Simulation summary

r²SCAN gives the (021) surface plane of ThGe2 [Cmcm] a surface energy per unit area of 0.9 J/m2. r²SCAN predicts that the (130) surface plane of Sr2PtAs2 [Immm] has a surface energy per unit area of 0.7 J/m2. r²SCAN gives the (111) surface plane of alumotantite (AlTaO4) a surface energy per unit area of 1.5 J/m2. r²SCAN gives the (012) surface of SrLaMgTaO6 [P21] a surface energy per unit area of 1.5 J/m2.